Simulation summary

Q: What does PET-OMat-S (machine-learned potential) give for NiAu2Zn3 (P4/mmm)?
A: The formation energy is -0.2 eV per atom.

Task: estimate the r²SCAN result for Pd5Se4 (#14).
Answer: formation energy -0.3 eV per atom

Task: estimate the GGA-PBEsol result for Nb2RuCo3 (P63/mmc).
Answer: formation energy -0.2 eV per atom

Q: What does SevenNet-l3i5 (machine-learned potential) give for AuCu3-type YbSn3?
A: The formation energy is -0.4 eV per atom.
As measured, it has a formation enthalpy of -42.1 kcal/mol (AuCu3 type).

Task: estimate the HSE result for Li3Tl2Br5 (C2/m).
Answer: formation energy -1.4 eV per atom

Q: What does N12 give for BaCu2InSe3S (#8)?
A: The formation energy is -0.6 eV per atom.

Task: estimate the rev-vdW-DF2 result for TaPdTe5 (#63).
Answer: formation energy -0.3 eV per atom

Task: estimate the GGA-PBEsol result for LaMn2GeSi (#107).
Answer: formation energy -0.5 eV per atom